First-principles data

r2SCAN gives Sc<sub>3</sub>Ir<sub>2</sub>In<sub>3</sub> in P-62m a size of the In NMR quadrupolar coupling C<sub>Q</sub> of 185 MHz and a highest-frequency In NQR line of 29.2 MHz.